Calculated properties

## AuPdLaGe2, film with its surfaces parallel to the (100) planes, ~9 Å thick, indexed on the ordered crystal's axes
HSE06 results
near-Fermi-level density of states (DOS, window half-width ≈ 0.2 eV): 0.520 states/eV per atom

## Ru2Zn11In (Pmma), middle pair
HSE06 results
remark: doubtful: it includes the strain energy of another functional's geometry
pairwise interaction energy ΔE_int (positive = repulsive): -0.081 eV

## LiSnBr3 (P21/m), (010) surface, 8.6 Å film
optB88-vdW results
remark: doubtful: it includes the strain energy of another functional's geometry
surface formation energy: 0.23 J m⁻²

## MgZn3S3Te (P3m1)
SCAN0 results
computed largest spacing between adjacent energy levels near the Fermi level: 2.248 eV
computed energy gap between occupied and unoccupied states: 2.248 eV

## Y6Sb5Se (C2/m)
r2SCAN+SOC results
remark: doubtful: it includes the strain energy of another functional's geometry
ΔH_f: -1.54 eV atom⁻¹

## Sn2Zn3CuPt (P63/mmc, No. 194), neutral Zn antisite on the Sn site, 42-atom supercell, referenced to the pure elements
SevenNet-0 (machine-learned potential) results
formation energy E_f: 0.08 eV

## BeZn3Se4 (I-42m), (100) surface, 5.5 Å film
PET-OMat-S+D3(BJ) (machine-learned potential) results
surface formation energy: 1.23 J m⁻²

## Co2PdGe2 (P4/mbm, No. 127)
PBEsol+DMFT results
highest long-lived on-site d-electron moment in the paramagnetic (PM) phase: 0.164 Bohr magnetons
maximum instantaneous local moment of a d shell: 1.371 Bohr magnetons
quasi-particle mass in units of the bare band mass: 1.365

## Zn9Ca2Sr (R-3m, No. 166)
PBEsol results
V/N: 18.4 Å³/atom

## Sn3RhCa3 (C2/m, No. 12)
vdW-DF3-opt1 results
remark: doubtful: it includes the strain energy of another functional's geometry
ΔH_f: -0.73 eV atom⁻¹

## VTiO4 (Pmma, No. 51), (001)-oriented surface, 9.4 Å thick film
PBEsol+DMFT results
highest long-lived on-site d-electron moment in the paramagnetic (PM) phase: 0.909 Bohr magnetons
maximum instantaneous local moment of a d shell: 1.555 Bohr magnetons
quasi-particle mass in units of the bare band mass: 4.135

## Fr2AsOF5 (I4mm, No. 107)
HSE06 results
computed band-gap energy: 5.18 eV

## In3CuCo (P3m1, No. 156)
SevenNet-0 (machine-learned potential) results
V/N: 18.6 Å³/atom

## OsBiSe (P21/c), (100) surface, 12.0 Å film
optPBE-vdW results
remark: doubtful: it includes the strain energy of another functional's geometry
surface formation energy: 1.07 J m⁻²

## AuZnRbTe2 (Cmme, No. 67)
MACE-MPA-0 (machine-learned potential) results
Voigt–Reuss–Hill shear modulus: 3.72 GPa
polycrystalline Young's modulus (Hill): 10.31 GPa
maximum zone-centre vibrational frequency of the computational cell: 189.2 1/cm
polycrystalline Poisson's ratio ν (Hill average): 0.387
aggregate compressional wave velocity V_P: 1.879 km/s
aggregate shear-wave velocity V_S: 0.808 km/s

## ZrSe3 (P21/m, No. 11), 2D form, 2-layer stack
r2SCAN+D3(BJ) results
average nearest-neighbor distance: 2.539 Å
thickness d from the bottommost to the topmost atom: 15.62 Å
mean layer spacing: 9.410 Å

## CuSn2S4 (I41/amd), Ag substituting for Cu, 1 in 4
LDA results
remark: doubtful: it includes the strain energy of another functional's geometry
substitutional energy: 0.31 eV

## Rh7Mo (Fm-3m, No. 225), neutral vacancy on the Mo sublattice, supercell of 32 atoms, under molybdenum-rich conditions
MACE-MPA-0 (machine-learned potential) results
formation energy E_f: 1.58 eV

## Mo5NbTi (Fmm2, No. 42)
PBEsol results
remark: without LO-TO splitting
highest Γ-point phonon frequency: 261 1/cm

## Ni5PdMn4 (Pmmm, No. 47)
BEEF-vdW results
ΔH_f: -0.08 eV atom⁻¹

## La2Rh4ZnGa3 (P-4m2), neutral Ga vacancy (5-fold site), 30-atom cell
r²SCAN results
mean outward NN displacement Δr around the defect: -0.439 Å
largest displacement of a host atom: 1.261 Å

## Pt2B (Fddd, No. 70), neutral H interstitial defect, supercell size: 24 atoms
LAK results
near-Fermi-level density of states (DOS, window half-width ≈ 0.4 eV): 0.253 states/eV per atom

## RhCu7 (Fm-3m), neutral C interstitial, 32-atom cell
SOGGA results
near-Fermi-level density of states (DOS, window half-width ≈ 0.4 eV): 0.388 states/eV per atom

## AuPdBa4 (C2/c, No. 15), (001)-oriented surface, 6.4 Å thick film
r²SCAN results
near-Fermi-level density of states (DOS, window half-width ≈ 0.2 eV): 0.950 states/eV per atom

## Fe2LaBa3O9 (P-3m1, No. 164), neutral vacancy on the Fe sublattice, supercell size: 30 atoms
WC results
near-Fermi-level density of states (DOS, window half-width ≈ 0.4 eV): 0.513 states/eV per atom
near-E_F spin polarization: -28.19 %
total spin moment per cell: 10.04 Bohr magnetons
largest atomic spin magnetic moment: 2.383 Bohr magnetons

## WTiMo2Te8 (P1)
r2SCAN+rVV10 results
a-axis length: 3.575 Å
length of lattice vector b: 6.232 Å
c-axis length: 14.47 Å

## Sn2V (I4/mcm, No. 140), (101)-oriented surface, 10.3 Å thick film
BEEF-vdW results
remark: doubtful: it includes the strain energy of another functional's geometry
surface formation energy: 0.91 J m⁻²

## Ru2HfSr3O9 (P-3m1, No. 164)
r²SCAN results
V/N: 12.7 Å³/atom

## InAuPt2La3Mg2 (Amm2, No. 38), neutral Mg antisite on the In site, 36-atom supercell, referenced to the pure elements
WC results
remark: doubtful: it includes the strain energy of another functional's geometry
formation energy E_f: 0.32 eV

## Zr3HfS6Se2 (P2/m, No. 10), Te-for-Se substitution, dopant: Te, 12.5%
GAM results
computed largest spacing between adjacent energy levels near the Fermi level: 0.363 eV
computed energy gap between occupied and unoccupied states: 0.363 eV

## MoLa3O6 (R-3, No. 148), neutral Cu interstitial defect, 40-atom supercell, referenced to the pure elements
r²SCAN results
remark: not the ground state; doubtful: two programs disagree under PBEsol
formation energy E_f: 3.19 eV

## Pd4Zr2HfAs4 (P1, No. 1), neutral interstitial Zr, 33-atom supercell, referenced to the pure elements
PBEsol results
formation energy E_f: -1.93 eV